Task: estimate the r²SCAN result for Sc3Ir4Zn (R-3m).
Answer: volume 15.8 Å³ per atom